DFT results

r2SCAN+rVV10 predicts that AlAsO3 (space group C2/c, No. 15) has an E_form of -2.2 eV/atom. DFT (r2SCAN) predicts that v_Ni[0] in W2NiPt3 (space group Pm, No. 6) has a change in net magnetic moment per vacancy of 0.00 μ_B.